Computed values

hexagonal LiCsSO4 in #173, neutral oxygen self-interstitial (O_i), 28-atom cell by DFT (PBE) => largest shift of a host atom 0.779 Å
BaZrPI in R3m by PET-OMat-S (machine-learned potential) => lowest optical phonon at the zone centre (negative if imaginary) 64.00 cm⁻¹
cubic intermetallic Ru3RhAl4 in #229, nickel at the rhodium position (NiRh), 1 in 4 by DFT (PBEsol) => substitution energy 0.68 eV
cubic MoBaO3, neutral molybdenum vacancy (VMo), 40-atom cell by DFT (r2SCAN) (remark: doubtful) => density of states within about 0.4 eV of the Fermi level 0.361 states/eV per atom
PtSn2S4Se2, phosphorus at the selenium position (PSe) in a sheet, 1 in 6 by DFT (PBE) => electron affinity 5.68 eV
intermetallic PtCu, (11-20) thin film, about 10 Å thick ({110} on the underlying cubic axes), with Ag for the outermost Cu by DFT (r2SCAN) => work function 4.60 eV
trigonal lutetium oxide Lu2O3 in #164, (0001) face, 5.6 Å film by DFT (PBEsol) (remark: doubtful) => surface energy 0.93 J/m²
monoclinic Te5Se in #5 by MACE-MPA-0+D3(BJ) (machine-learned potential) (remark: doubtful) => elastic Debye temperature 137.1 K